According to MACE-MPA-0 (machine-learned potential), a (11-20) slab of TaVC (P3m1) (6.1 Å film) has a surface energy γ of 2.99 J/m^2.
At the MACE-MPA-0 (machine-learned potential) level, the (001) surface of ZrTi2N3 (Immm) (4.6 Å film) shows a surface energy γ of 2.83 J/m^2.
According to DFT-LDA, a (110) slab of Heusler LiNi2Sn (6.4 Å film) (remark: doubtful: it includes the strain energy of another functional's geometry) has a surface energy γ of 1.34 J/m^2.
According to GGA-PBEsol, a (10-10) slab of LaY (P6_3/mmc) (6.4 Å film) (remark: doubtful: it includes the strain energy of another functional's geometry) has a surface energy γ of 0.90 J/m^2.
According to GGA-PBE, a (10-10) slab of TiMoN2 (P-3m1) (7.4 Å film) (remark: doubtful: it includes the strain energy of another functional's geometry) has a surface energy γ of 1.98 J/m^2.
At the PET-MAD-S 1.6 (machine-learned potential) level, the (010) surface of YScN2 (C2/m) (8.3 Å film) shows a surface energy γ of 2.54 J/m^2.
At the MACE-MPA-0 (machine-learned potential) level, a (010) slab of PdNiSi2 (P2_1/m) (6.8 Å film) shows a surface energy γ of 1.56 J/m^2.
According to vdW-DF2, a (11-20) slab of B2NP (R3m) (5.8 Å film) (remark: doubtful: it includes the strain energy of another functional's geometry) has a surface energy γ of -0.28 J/m^2.
According to GGA-PBE, a (110) slab of silicon diselenide (I-42d) (6.3 Å film) has a surface energy γ of 0.45 J/m^2.
At the MEAM (force field) level, a (010) slab of MnFe3 (C2/m) (7.2 Å film) shows a surface energy γ of 2.10 J/m^2.
According to PW91, a (010) slab of ordered MgS0.5Te0.5 (Cm) (4.3 Å film) (remark: doubtful: it includes the strain energy of another functional's geometry) has a surface energy γ of 0.35 J/m^2.
At the DFT-LDA level, a (10-10) slab of NbSiC2 (P6_3mc) (11.0 Å film) shows a surface energy γ of 1.78 J/m^2.
According to GGA-PBE, a (010) slab of ordered Ge0.5Si0.5O2 (Pc) (7.1 Å film) has a surface energy γ of 1.37 J/m^2.
According to GGA-PBEsol, the (010) surface of MnP-type PtGe (Pnma) (5.6 Å film) has a surface energy γ of 1.39 J/m^2.
At the GGA-PBEsol level, a (010) slab of brookite titanium dioxide (Pbca) (4.6 Å film) (remark: doubtful: it includes the strain energy of another functional's geometry) shows a surface energy γ of 0.81 J/m^2. In experiments on TiO2 (brookite, Pbca), the mean surface energy is 1 J/m² (calorimetry).
According to LDA (VWN), a (0001) slab of Cu3Sn (P6_3/mmc) (6.5 Å film) (remark: doubtful: it includes the strain energy of another functional's geometry) has a surface energy γ of 1.41 J/m^2.